Simulation summary

* Mo(NH<sub>2</sub>)(PF<sub>3</sub>)<sub>4</sub> on β-Mo<sub>2</sub>N(001) with both Mo and N atoms in the terminating layer: rev-vdW-DF2 (remark: some starts fell apart, so it may be short-lived) net atoms-in-molecules (AIM) charge of the adsorbate -1.31 e, ΔWF on adsorption, 1.62 nm² per adsorbate 0.77 eV, largest harmonic frequency of the adsorbed species 3430 1/cm